Computed values

LAK with a full core hole on r²SCAN geometries predicts that an O atom (of a hydroxyl; neighbours In at 2.23 Å (which has 5 O), In at 2.28 Å (6 O), In at 2.52 Å (6 O); H at 0.974 Å; 0.97 Å from the defect) at interstitial H (charge +1; as a hydroxyl; nearest metals In at 2.4 Å, In at 2.6 Å, Ga at 2.9 Å, In at 3.0 Å and Ga at 3.1 Å) in amorphous InGaZnO4 (1 eV broadening, energy scale calibrated to ZnO's measured peak) (remark: such values missed their lab check; a learned potential made the glass) has an O K-edge absorption threshold (taken at a cross-section of 0.25 Mb) of 533.45 eV, an absorption-weighted mean photon energy ⟨E⟩ at the O K edge from 528 to 548 eV of 539.00 eV, an oxygen K-edge absorption peak energy (1st of 2 peaks) of 535.6 eV and a position of the 2nd of 2 oxygen K-edge absorption peaks of 540.6 eV.